Crystal; Symmetry; Case; Method; Remark; Nearest-neighbour distance dNN of Pd (neighbour: Al), charge +2 [Å]
ordered Ga0.25Al0.75P; P-43m, cubic; interstitial Pd (Pd_i), atomically ordered alloy; DFT-r2SCAN; this charge state isn't settled; 2.53